We ran r²SCAN+rVV10 on trigonal GeSbSe (space group P-3m1) and found that its shear modulus is 16 GPa and its Young's modulus is 39 GPa.

We ran r2SCAN meta-GGA on orthorhombic Mn2C (space group Pnnm) and found that its largest atomic moment is 2.55 μB, its magnetisation is 1.95 T, its size of the spin polarisation at Fermi level is 13 % and its lead of parallel spins over the best other order is 75.1 meV per magnetic atom.

We ran r²SCAN+rVV10 on triclinic Na5Nd3Bi2O10 (space group P-1) and found that its density is 6.18 g/cm³ and its energy above competing phases is 19 meV/atom.

We ran r²SCAN+U on rhombohedral Zn7Fe2O10 (space group R3m) and found that its largest atomic moment is 4.06 μB, its magnetisation is 0.00 T and its lead of parallel spins over the best other order is -135 meV per magnetic atom.